DFT results

| Formula | Space group | Case | Method | Remark | Result |
|---|---|---|---|---|---|
| post-reaction complex of the abstraction TiCl4 + GeH3 → TiCl3 + GeH3Cl in the gas phase | - | doublet state | ωB97M-V//ωB97X-D3(BJ) | not checked against measurements | enthalpy minus the summed enthalpies of the isolated reactants, all at 298 K -118.9 kJ/mol |
| β-MoSi2 | P6222 | interstitial Pd | DFT-HSE06 | this charge state isn't settled | d_NN(Pd–Si) at q = 0 2.14 Å; d_NN(Pd–Si) at q = -2 2.14 Å |
| 4H-SiC | - | carbon-site phosphorus paired with silicon-site titanium (PC–TiSi), 4H polytype, charge 0, spin 1/2, on the quasi-cubic site of C and the quasi-cubic site of Si, about Cs symmetry, nucleus: Si with 3 C at 1.86 to 1.87 Å and 1 P at 2.15 Å, 3.76 Å from the atom with the most spin, mean of 2 alike | DFT-HSE06 | not fully relaxed; the isotropic part lacks core polarization | smallest-magnitude principal value of the ²⁹Si hyperfine tensor -19.2 MHz; median-magnitude eigenvalue of A(²⁹Si) -19.3 MHz; largest-magnitude principal value of the ²⁹Si hyperfine tensor -23.6 MHz |
| hexagonal NbN | P-6m2 | vacancy-mediated migration of iron, substitutional on the Nb site, paired with V_Nb | PBEsol on r2SCAN geometries | not checked against measurements | E_b(solute–vacancy), with E_b > 0 for attraction 0.08 eV |
| amorphous Ti30Si45O25 (a-Ti30Si45O25) | - | melt-quench model | r2SCAN on PBEsol geometries | its elements have begun to separate, so it may depend on the cell's size; a learned potential made the glass | approximate relative weight of Ti states in the projected DOS at E_F 81 %; approximate relative weight of Si states in the projected DOS at E_F 14 %; approximate relative weight of O states in the projected DOS at E_F 5 % |
| cubic ZrN | Fm-3m | solute Ca atoms, chemical-potential range limited by precipitation of the pure elements or by vacancies forming spontaneously, without other compounds as competing phases | RPBE on r2SCAN geometries | the same calculation in r2SCAN missed its lab check | activation energy for Zr-vacancy-mediated diffusion at equilibrium under Zr-rich conditions, referenced to the most stable site 6.09 eV; N-rich equilibrium activation enthalpy of diffusion via V_Zr, with its most stable site as the zero of energy 4.12 eV |
| hexagonal Pd2Si | P-62m | Fe2P-type phase, under pure shear stress on (01-10) along [0001] | DFT-r2SCAN | past the first instability in r2SCAN | strain energy at 18.4% shear strain 130.2 meV atom⁻¹; strain energy at 19.2% shear strain 134.9 meV atom⁻¹; strain energy at 21% shear strain 139.4 meV atom⁻¹ |
| O diffusion along the Σ5 (001) twist grain boundary in bcc W | - | - | RPBE | the same calculation in r2SCAN missed its lab check | segregation energy, E_seg, with respect to the most stable bulk site in W (negative for attraction) -2.90 eV |
| sapphire (Al2O3) | - | aluminum-site vanadium, charge q = 0, 2S = 2, n_def = 1×10²⁰ cm⁻³ | PBEsol (partly with r2SCAN force constants) + T-matrix and Boltzmann transport | the same calculation in r2SCAN missed its lab check; leaves out scattering by the defect's spin or reorientation; sensitive to a small gap between the defect's levels | mean rate of pure mass-difference scattering of phonons by defects at 2 THz 0.069 ns⁻¹; mean rate of pure mass-difference scattering of phonons by defects at 3 THz 0.43 ns⁻¹; mean rate of pure mass-difference scattering of phonons by defects at 4 THz 1.8 ns⁻¹; mean rate of pure mass-difference scattering of phonons by defects at 6 THz 29 ns⁻¹; mean rate of pure mass-difference scattering of phonons by defects at 8 THz 57 ns⁻¹; mean rate of pure mass-difference scattering of phonons by defects at 12 THz 27 ns⁻¹ |
| near-interface Al_Zr in an a-ZrO2/a-Al2O3 stack | - | a-ZrO2 side, 4.7 Å from interface 1, site with 6 O nearest neighbors | DFT-HSE06 | one site in one model | total spin moment in charge state -1 0.00 μ_B; shortest bond length of the Al atom, to O, charge state -1 1.857 Å; net atomic charge on the Al atom from IAO population analysis, charge state -1 1.18 e |
| a-HfO2/a-Al2O3 interface with a nearby oxygen vacancy | - | 0.9 Å into the a-Al2O3 from interface 1 | DFT-HSE06 | one site in one model; a metastable level; a lower structure may be missing; this method missed its lab check | (+2/+1) charge transition level above the VBM of amorphous HfO2 3.96 eV |
| Si dangling bond (backed by two Si and one Ge) with B in place of the Si near the interface of SiO2 on Si0.5Ge0.5(001) strained to Si | - | 0.8 Å deep in Si0.5Ge0.5, measured from interface 2 | DFT-r2SCAN | one site in one model; shallow levels aren't counted | stable defect charge at E_F − E_V = 0, with E_V that of Si0.5Ge0.5 0.00 e; stable charge state at the CBM of Si0.5Ge0.5 -1 e |